Simulation summary

| Formula | Space group | Functional | Remark | Formation energy from the elements [eV per atom] |
|---|---|---|---|---|
| Zn<sub>4</sub>Mg<sub>3</sub>Te<sub>7</sub> | R3m | SevenNet-l3i5 (machine-learned potential) | - | -0.64 |
| HgMg<sub>4</sub>O<sub>5</sub> | I4/m | WC | doubtful: it includes the strain energy of another functional's geometry | -2.29 |
| Mo6AlGe | Pm-3 | PBEsol | - | -0.24 |
| Be<sub>4</sub>GeSn | R-3m | r²SCAN | - | 0.41 |
| CuAu-ordered InAgS<sub>2</sub> | - | RPA@r2SCAN | - | -0.60 |
| Mo7Ge | Pm-3 | PBEsol | - | -0.01 |
| Ti<sub>3</sub>Zr<sub>3</sub>Ge<sub>2</sub>As | P-62m | r²SCAN | - | -0.94 |
| HgMn<sub>3</sub>Te<sub>4</sub> | Pm | LDA | not the ground state; doubtful: it includes the strain energy of another functional's geometry | 0.34 |
| SnZr<sub>8</sub>Ge<sub>3</sub> | I4mm | PET-OMat-S (machine-learned potential) | - | -0.60 |
| CaHfSb | P4/nmm | HSE06 | doubtful: it includes the strain energy of another functional's geometry | -0.76 |
| AlGa2 | Fd-3m | r²SCAN | - | 0.29 |
| Pt2SSe | P-4m2 | rSCAN | doubtful: it includes the strain energy of another functional's geometry | -0.45 |
| Mo<sub>9</sub>Ti<sub>2</sub>Ta | Immm | PBEsol | - | -0.13 |
| NbHf2SiC4 | P3m1 | TM | doubtful: it includes the strain energy of another functional's geometry | -0.08 |
| SnAg<sub>2</sub>Sb<sub>2</sub> | R-3m | PET-OMat-S (machine-learned potential) | doubtful: it relaxed to a cell whose proportions differ from the given one's by over 8% | 0.13 |
| CdMgSeS | P1 | PBEsol | - | -0.91 |